Computed values

Crystal & Space group & Case & Method & Remark & Energy of the overall reaction per atom removed [eV] \\
\hline
fluorinated m-HfO2(-111), F areal density 18.3 × 10¹⁴ cm⁻² & - & reaction Hf* + 4 F* + 3 Ga(NMe2)3(g) → Hf vacancy + HfF(NMe2)3(g) + 3 GaF(NMe2)2(g) at a top Hf atom (originally bonded to 6 F; already out on the surface, 6.3 Å from its lattice site), surface: rebuilt, cell area: 1.31 nm² & HSE06-D3(BJ)//r²SCAN+rVV10 & r2SCAN+rVV10 missed its lab check on which materials etch; the last uptake includes an O atom's return to its site; the surface has many rebuilt forms, and lower ones may exist; the surface is metastable, as it has a lower form & 3.68 \\
bulk GaF3 & R-3c & etch reaction GaF3(s) + 3 H(Me2amd)(g) → Ga(Me2amd)3(g) + 3 HF(g) (Me2amd = N,N'-dimethylacetamidinate) & HSE06-D3(BJ)//r²SCAN+rVV10 & only r2SCAN+rVV10 has a lab check's verdict & 2.49 \\
InF3(01-12) & - & reaction In* + 3 F* + 2 N2H4(g) → In vacancy + InF3(N2H4)2(g) at a top In atom (originally bonded to 6 F), 1.17 nm² cell & r²SCAN+rVV10 & not checked against measurements & 2.13 \\
α-AlF3(01-12) at its sixfold site & - & reaction Al* + 3 F* + 3 SiH4(g) → Al vacancy + AlH3(g) + 3 SiH3F(g) at a top Al atom (originally bonded to 6 F), 1.92 nm² cell & ωB97M-V//r²SCAN+rVV10 & r2SCAN+rVV10 missed its lab check on which materials etch & 7.26 \\
HfF4 (100) surface & - & reaction Hf* + 4 F* + 3 NH3(g) → Hf vacancy + HfF(NH2)3(g) + 3 HF(g) at a top Hf atom (originally bonded to 6 F), A = 1.52 nm² per surface cell & RPBE//r²SCAN+rVV10 & r2SCAN+rVV10 missed its lab check on which materials etch & 4.47 \\
MnCl2 (bulk) & R-3m & etch reaction MnCl2(s) + 2 HI(g) → MnI2(g) + 2 HCl(g) & rev-vdW-DF2//r²SCAN+rVV10 & only r2SCAN+rVV10 has a lab check's verdict & 1.72 \\
fluorinated rutile SnO2(110), with 9.3 F per nm² & - & reaction Sn* + 4 F* + C2H6(g) → Sn vacancy + SnF3(C2H5)(g) + HF(g) at a top Sn atom (originally bonded to 5 O and 1 F), 1.29 nm² cell & rev-vdW-DF2//r²SCAN+rVV10 & r2SCAN+rVV10 missed its lab check on which materials etch; sensitive to the slab's thickness & 4.88 \\
MgF2 (110) surface & - & reaction Mg* + 2 F* + 2 H2O(g) → Mg vacancy + Mg(OH)2(g) + 2 HF(g) at a top Mg atom (originally bonded to 5 F), A = 1.58 nm² per surface cell & RPBE//r²SCAN+rVV10 & r2SCAN+rVV10 missed its lab check on which materials etch & 5.78 \\
bulk SnF4 & I4/mmm & etch reaction SnF4(s) + 2 CH3OH(g) → SnF2(OCH3)2(g) + 2 HF(g) & RPBE//r²SCAN+rVV10 & only r2SCAN+rVV10 has a lab check's verdict & 0.87 \\